Calculated properties

When Mg impurity at the Σ9 (114)[1-10] symmetric tilt grain boundary in body-centered cubic Mo (lowest-energy site, one solute atom per 0.84 nm²) is calculated with r2SCAN, the distance between the magnesium solute and its closest molybdenum neighbor is 2.81 angstrom, the Bader charge on the Mg solute atom is 1.57 e and the V_Voronoi of the Mg solute is 20.1 Å^3.

When the gas-phase reaction Nb(NEtMe)5 → NbH(NEtMe)4 + MeN=CHMe is calculated with PBE0-D3(BJ) (remark: not checked against measurements), the enthalpy of activation at 298 K (one step) is 142.7 kJ mol⁻¹ and the one-step activation entropy at 298 K and 1 bar is -4 J/(mol K).

When the gas-phase reaction Zr(vinyl)Cl3 → ZrHCl3 + C2H2 is calculated with PBE0-D3(BJ) (remark: not checked against measurements), the enthalpy change of the reaction at 298 K is 216.9 kJ mol⁻¹ and the ΔS of reaction at T = 298 K and p = 1 bar is 135 J/(mol K).

We ran harmonic transition-state theory on r2SCAN+rVV10//rev-vdW-DF2 on the reaction CHC(O)CH2O* + O* → CHC(O)CHO* + OH* on the Cu(111) surface (remark: the same calculation in rev-vdW-DF2 missed its lab check on barriers) and found that its log10 of the forward rate constant in site⁻¹ s⁻¹ at 200 °C and unit coverages is -0.1, its log10 of the forward rate constant in site⁻¹ s⁻¹ at 300 °C and unit coverages is 2.3, its log10 of the forward rate constant in site⁻¹ s⁻¹ at 400 °C and unit coverages is 3.9 and its log10 of the reverse rate constant in s⁻¹ at 300 °C, per site at unit coverages is -0.6.

When gaseous NbO2Br⁺ (doublet, cation of: bromodioxoniobium) is calculated with ωB97X-D3(BJ), the max. Hirshfeld spin on any one O atom is 0.89 and the Hirshfeld spin population on the Br atom is 0.01.

We ran r2SCAN+rVV10 on the etch step H(g) → H (on the site's own Si), with the surface's Si-Si (the named bond) parted (the first reaction of H• near the Si-Si back bond of (*Si)(*SiH)SiH2; once the site has reacted with 1 H2) on Si(110), with one H on each top Si atom (1.25 nm² cell) (remark: not checked against measurements) and found that its product energy minus the sum of the isolated reactant energies is -1.49 eV.

We ran r2SCAN on HSE06 geometries on the point defect Cu_Zr in monoclinic ZrO2 [No. 14] (charge +1, spin 1, about C1 symmetry, nucleus: Cu with 4 O at 1.80 to 1.84 Å, part of the defect, 1.84 Å from the atom with the most spin) (remark: transition-metal guests' couplings missed their lab check; a lower, rearranged state exists) and found that its A_iso(⁶³Cu) is -49.9 MHz and its axial hyperfine parameter b of copper-63 (A∥ = a_iso + 2b) is 11.2 MHz.

When the Sc vacancy on Al/Sc-terminated L12 Al3Sc(211) (ideal cut, lowest-energy termination) is calculated with RPBE (remark: the same calculation in r2SCAN missed its lab check on pure metals' adatoms), the migration barrier parallel to [01-1] is 1.93 eV, the effective diffusion barrier along [01-1], formation energy plus migration barrier, stoichiometric crystal at 300 °C is 2.48 eV and the ΔE_mig (∥ [01-1], relative to lowest metastable state on path) is 1.22 eV.

We ran r2SCAN on r2SCAN+rVV10 geometries on one CO molecule in a-C:H (36 at.% H, C96H54) (at the diffusion bottleneck of one model cell, within a ring of 17 carbon atoms, centred 1.63 Å from the nearest atom of the undistorted glass, with a closest contact of 2.03 Å between O and H) (remark: not checked against measurements; the glass is a bond-switching model; for the intact gas, which may also react with the glass) and found that its energy barrier for permeation from the gas phase to the highest saddle point on the most favourable path through the glass is 2.01 eV and its overall diffusion barrier along the optimal minimum-energy path (MEP) through the glass, referenced to the lowest-energy site is 1.93 eV.

When a C atom (in C4H10AlO; bonded to H, O and 2 C) of reacted AlMe2(OiPr) (split into C4H10AlO (on Al and O) and CH3 (on Al)) on bare α-Al2O3(0001) (coverage 0.73 per nm²) is calculated with r2SCAN on r2SCAN+rVV10 geometries (remark: other products may be lower), the ground-state q_Bader(C) is 0.57 e, the Q_Bader of C (final state, incl. core-hole charge) is -0.57 e and the screening electrons gained by the adsorbate with the core hole (Bader count, which overstates charge transfer) is 0.12.

We ran ωB97M-V//ωB97X-D3(BJ) on the gas-phase dissociation Pt(OAc)⁺ → Pt + OAc⁺ (rearranged) (remark: not checked against measurements; a ground state's spin is unsure) and found that its dissociation energy D_0 is 2.61 eV.

When the gas-phase reaction SiCl(CH3)3 + SiH3NHSiH3 → Si(CH3)3(N(SiH3)2) + HCl (second reactant: a molecular model of an imide bridge; surface modeled: silicon nitride) is calculated with PW6B95-D3(BJ)//ωB97X-D3(BJ) (remark: not checked against measurements), the ΔH‡ (298 K, singlet path, vs. separated reactants) is 115.8 kJ mol⁻¹.